Simulation summary

Compound & Symmetry & experiment & Method & Result \\
\hline
tetragonal Am1 Bi2 Br1 O4 & #123 & - & DFT-r2SCAN & n(Bi 6s) per atom summed over filled states 1.7; normalized first moment of the occupied Bi 6s projected density of states about EF -10.07 eV; n(Bi 6p) per atom summed over filled states 1.4; normalized first moment of the occupied Bi 6p projected density of states about EF -5.22 eV; n(Am 6d) per atom summed over filled states 1.1; normalized first moment of the occupied Am 6d projected density of states about EF -4.80 eV \\
monoclinic Cu1 O9 Sb2 Sr3 & #12 & - & r²SCAN shifted to the HSE06 gap & 589 nm refractive index for polarization 16° off the c-axis 2.06; n (E ∥ b, λ = 589 nm) 2.08; refractive index at 589 nm for light polarized at 19° to a 2.09 \\
monoclinic Ag5 Cu2 La4 & #10 & - & DFT-r2SCAN & worst-axis ρ0λ 20.2 ×10⁻¹⁶ Ω m² \\
monoclinic Au3 Ca1 Si2 & #12 & - & DFT-r2SCAN & average volume per atom 19 Å3/atom \\
tetragonal La2 Mg1 Rh3 Sb4 & #115 & - & DFT-r2SCAN & worst-axis ρ0λ 40.9 ×10⁻¹⁶ Ω m² \\
monoclinic Ni1 Pt1 Sn2 Ti2 & #6 & - & DFT-r2SCAN & computed minimum direct band gap 0.61 eV; computed fundamental gap including spin–orbit effects 0.39 eV \\
orthorhombic Np1 O6 Y2 & #71 & - & DFT-r2SCAN & formation energy -3.6 eV/atom \\
monoclinic Ba1 Te4 U1 & #12 & - & r²SCAN+rVV10 & magnetisation μ0M 0.13 T; spin polarization at the Fermi level 83 % \\
tetragonal Au3 Pd4 Ti1 & #139 & - & DFT-r2SCAN & elastic stiffness constant C11 219 GPa; elastic stiffness constant C12 148 GPa; elastic stiffness constant C13 150 GPa; elastic stiffness constant C33 213 GPa; elastic stiffness constant C44 54.4 GPa; elastic stiffness constant C66 71.0 GPa \\
orthorhombic C4H14F5InN2 & #72 & - & r²SCAN+rVV10 & rate of change of the band gap with pressure -13.1 meV/GPa; computed hydrostatic deformation potential of the gap (dE_g/dlnV) 0.38 eV; computed aV (lowest direct gap) 0.11 eV; modulus of hydrostatic compression 29.0 GPa \\
Fr2ZnGe & Cmcm & - & DFT-r2SCAN & average volume per atom 41 Å3/atom \\
tetragonal Mg1 Pt6 Sn1 & #123 & - & DFT-r2SCAN & worst-axis ρ0λ 11.1 ×10⁻¹⁶ Ω m² \\
D023 TiAl3 & - & - & DFT-r2SCAN & intraband plasma frequency 3.94 eV; rms electron group velocity at EF 5.36 ×10⁵ m/s; ρ0 × λ 18.3 ×10⁻¹⁶ Ω m²; ħω_p,min 3.13 eV; highest plasma frequency ωp in any direction 4.29 eV; figure of merit ρλ along the optimal transport axis 15.4 ×10⁻¹⁶ Ω m² \\
rhombohedral C2 Ta1 V2 & #166 & - & DFT-r2SCAN & reflectivity at 450 nm 52 %; reflectivity at 550 nm 54 %; reflectivity at 633 nm 54 %; reflectivity at 650 nm 55 % \\
monoclinic Ag2 Sn1 Te2 & #6 & - & r²SCAN+rVV10 & minimum Ag–Te interatomic distance 2.80 Å; minimum Sn–Te interatomic distance 2.97 Å \\
Mg3Co2Ga7 & C2/c & - & DFT-r2SCAN & N(EF) 0.39 per eV per atom \\
cubic Bi2 Fe2 O7 & #227 & - & r²SCAN+U & volume-normalised absorption cross-section of a small spherical particle in water over 400–700 nm 12 μm²/μm³; volume-normalised absorption cross-section of a small spherical particle in water over 700–1350 nm 8.8 μm²/μm³ \\
orthorhombic Co1 Ni5 & #65 & - & DFT-r2SCAN & worst-axis ρ0λ 8.11 ×10⁻¹⁶ Ω m²; transport spin polarization 58 % \\
monoclinic Cs2 Se4 Sr1 Th1 & #10 & - & r²SCAN+rVV10 & formation energy -2.0 eV/atom \\
orthorhombic Cu10 Hf1 Y1 & #47 & - & DFT-r2SCAN & N_4d(EF) of Y in states/(eV·Y atom) 1.07; N_5d(EF) of Hf in states/(eV·Hf atom) 1.90; N_3d(EF) of Cu in states/(eV·Cu atom) 0.17 \\
monoclinic Fe1 K1 S2 & #15 & ordered moment = 2.43 μB (for Fe, moment 13 deg from chain axis) & DFT-r2SCAN & largest spin magnetic moment in an atom-centered sphere 3.24 μ_B \\
C4H2P2OCl4 & P-421m & - & DFT-HSE06 & computed band-gap energy 4.3 eV \\
monoclinic In1 Li2 S4 Y1 & #10 & - & DFT-HSE06 & computed minimum direct band gap 2.53 eV; computed fundamental gap including spin–orbit effects 2.28 eV \\
monoclinic Cu2 Ga3 Y1 & #12 & - & DFT-r2SCAN & formation energy -0.4 eV/atom \\